Calculated properties

At the PBEsol level, a nanosheet of PbHfNP shows a D(E) averaged from about 0.2 eV below to about 0.2 eV above EF of 0.329 states/eV per atom.
According to PBE, RuCoMnNi [Pmmm, #47] (remark: doubtful) has a D(E) averaged from about 0.2 eV below to about 0.2 eV above EF of 1.346 states/eV per atom.
According to r2SCAN+D4, rock-salt TmAs [Fm-3m] has a D(E) averaged from about 0.2 eV below to about 0.2 eV above EF of 2.522 states/eV per atom, an average vF of 1.209 10⁵ m/s, a spin polarization near EF of -90.05 % and a maximum local spin moment of 1.632 μB.
According to LAK, Co3PtSi4 [R3] (+2% uniaxial strain along [0001], other dimensions held) has a D(E) averaged from about 0.2 eV below to about 0.2 eV above EF of 0.440 states/eV per atom.
At the WC level, HgSnSTe [R3m, #160] shows a D(E) averaged from about 0.2 eV below to about 0.2 eV above EF of 0.413 states/eV per atom and an average vF of 6.511 10⁵ m/s.
At the PBE level, B2 CoGa (+2% equibiaxial strain in (110)) shows a D(E) averaged from about 0.2 eV below to about 0.2 eV above EF of 0.644 states/eV per atom, an average vF of 2.651 10⁵ m/s, an E(ε) − E(0) of 8.468 meV per atom and a mean in-plane stress σ∥ (positive = tensile) of 5.583 GPa.
According to PBE+D3(BJ), TiS2 (titanium disulfide) [P-3m1, #164] (+1.5% equibiaxial strain in (0001)) (remark: doubtful) has a D(E) averaged from about 0.2 eV below to about 0.2 eV above EF of 0.156 states/eV per atom.
According to PBE, YIr2Si2 [I4/mmm] has a D(E) averaged from about 0.2 eV below to about 0.2 eV above EF of 0.346 states/eV per atom.
According to LDA, MoSiC2 [P3m1, #156] (+1.6% equibiaxial strain in (0001)) has a D(E) averaged from about 0.2 eV below to about 0.2 eV above EF of 0.306 states/eV per atom and an average vF of 3.386 10⁵ m/s.
At the MS2 level, NbTiN2 [P4/mmm, #123] (+1% equibiaxial strain in (100)) shows a D(E) averaged from about 0.2 eV below to about 0.2 eV above EF of 0.442 states/eV per atom and an average vF of 8.066 10⁵ m/s.
At the LDA level, ZrTiSn2 [Pmn21, #31] (-1.5% equibiaxial strain in (010)) (remark: doubtful) shows a D(E) averaged from about 0.2 eV below to about 0.2 eV above EF of 0.363 states/eV per atom.
At the LDA (VWN) level, Li2MgTl [Fm-3m, #225] shows a D(E) averaged from about 0.2 eV below to about 0.2 eV above EF of 0.308 states/eV per atom and an average vF of 10.09 10⁵ m/s.